An inhibitor layer of dichlorodimethylsilane (bound by SiMe2Cl2 + H* → SiC2H6Cl* + HCl) on a-HfO2 (6.7 OH/nm²) (supercell area of 1.19 nm²) was studied in rev-vdW-DF2//r2SCAN+rVV10 (remark: r2SCAN+rVV10 missed its lab check on layers' densities and losses; one patch of a glass that a learned potential made), where its stepwise reaction energy per added molecule for a coverage increase from 0 to 0.8 molecules/nm² equals -0.56 eV.

The reaction Ru(tmm)(CO)3 → Ru(tmm)(CO)2* + CO* (Ru(tmm)(CO)3 = tricarbonyl(trimethylenemethane)ruthenium) at a full inhibitor layer of 1,3-dimethylimidazol-2-ylidene (bound by IMe → C5H7N2* + ½ H2; 3.4 per nm²) on Cu (111), bare (1.48 nm² supercell, gas pressure 10 Pa) was studied in transition-state theory on rev-vdW-DF2//r2SCAN+rVV10 (remark: not checked against measurements; an unconfirmed saddle; with estimated vibrations), where its log10(net TOF / s⁻¹) at 150 °C, without competing reactions equals -17.7 and its log10(net TOF / s⁻¹) at 250 °C, without competing reactions equals -14.6.

The reaction Ru(dmpd)2 → Ru(dmpd)* + dmpd* (Ru(dmpd)2 = bis(2,4-dimethylpentadienyl)ruthenium) on Pt (111), bare (supercell area of 1.07 nm²) was studied in RPBE//r2SCAN+rVV10 (remark: r2SCAN+rVV10 missed its lab check on barriers; a higher saddle may lie on the way; an unconfirmed saddle; its electronic state is in doubt; the adsorbed molecule has a nearly broken bond), where its activation energy from the adsorbed state equals 0.92 eV.

Within transition-state theory on optB88-vdW//r2SCAN+rVV10, tris(acetylacetonato)ruthenium adsorbed on W (110), bare (supercell area of 1.48 nm²) (remark: not checked against measurements; crowded by its periodic images; the adsorbed molecule has a nearly broken bond) is found to have a molecular desorption activation energy from the local Arrhenius slope at 250 °C of 6.77 eV, a log10 k_des (k_des in s⁻¹) for desorption of the intact molecule at 150 °C of -55.6, a log10 k_des (k_des in s⁻¹) for desorption of the intact molecule at 250 °C of -40.2, a log10 k_des (k_des in s⁻¹) for desorption of the intact molecule at 350 °C of -29.7 and a log10 k_des (k_des in s⁻¹) for desorption of the intact molecule at 450 °C of -22.2.

Within transition-state theory on rev-vdW-DF2//r2SCAN+rVV10, the reaction C2H5* + H2 → C2H6 + H* at a full inhibitor layer of iodoethane (bound by EtI → C2H5* + I*; 2.6 per nm²) on Mo (110), bare (1.54 nm² supercell, gas pressure 10 Pa) (remark: r2SCAN+rVV10 missed its lab check on layers' densities and losses; a lower path may exist; the saddle may be that of another motion) is found to have an Arrhenius activation energy of the surface reaction starting from the adsorbed state at 250 °C of 0.55 eV, a lg(k/s⁻¹) for the reaction starting from the adsorbed state, 250 °C of 4.5, a common logarithm of the rate coefficient for the reverse process (per second) at 250 °C of -0.3 and a log10 of the reaction probability per surface collision at 250 °C of -7.5.

The reaction MoO2Cl2 → MoO2Cl* + Cl* at a full inhibitor layer of aniline (bound by aniline → C6H6N* + ½ H2; 3.3 per nm²) on Ru (10-10), bare (supercell area of 0.92 nm²) was studied in rev-vdW-DF2//r2SCAN+rVV10 (remark: not checked against measurements; an unconfirmed saddle; its electronic state is in doubt; r2SCAN+rVV10's magnetism here may be an artefact; the inhibitors move aside, over an unknown barrier), where its E_TS relative to the separated reactants equals -0.08 eV and its activation energy from the adsorbed state equals 0.92 eV.

The reaction O-H* + CoCp(CO)2 → O-Co(CO)2* + CpH (CoCp(CO)2 = dicarbonyl(cyclopentadienyl)cobalt) at a full inhibitor layer of acetic acid (bound by AcOH + OH* → C2H3O2* + H2O; 0.7 per nm²) on methylated amorphous SiO2 (a model of SiOCH), with 2.8 Si-CH3 and 1.4 OH per nm² (1.45 nm² cell) was studied in optB88-vdW//r2SCAN+rVV10 (remark: not checked against measurements; one patch of a glass that a learned potential made; the slab may have a lower form), where its E_TS relative to the separated reactants equals 1.57 eV, its activation energy from the adsorbed state equals 2.50 eV, its shift of the transition-state energy by the inhibitor, inhibited less uninhibited surface, each at its best site equals 0.77 eV, its reaction energy to the adsorbed products, relative to the separated reactants equals 0.79 eV and its overall reaction energy, separated reactants to separated products equals 1.77 eV.

Mo(CO)6 adsorbed on a full inhibitor layer of 3-hexyne (bound by hexyne → C6H9* + ½ H2; 2.8 per nm²), less one molecule per cell, on bare TiN(100) (1.78 nm² cell, gas at 10 Pa) was studied in transition-state theory on optB88-vdW//r2SCAN+rVV10 (remark: not checked against measurements; with estimated vibrations), where its log10 θ_eq of the intact molecule at 250 °C, neglecting reactions equals -6.6.